{"formula": "missing Ga atom near the Al2O3/Ga-terminated GaAs(001) interface", "case": "9.0 Å into the GaAs from interface 2, the lower cation-terminated (001) face of GaAs against Al2O3, at a site bonded to 4 As", "xc": "HSE06", "remark": "one site in one model; a metastable level; the defect moves or rebonds away from this site; not converged with the cell's size; this method missed its lab check; includes rebonding", "vertical level above valence band of GaAs (charge 0 to +1) [eV]": 0.43, "relaxation energy after the vertical transition (charge 0 to +1) [eV]": 0.48, "mass-weighted displacement ΔQ between the charge states (+1/0) [amu^½ Å]": 11.3}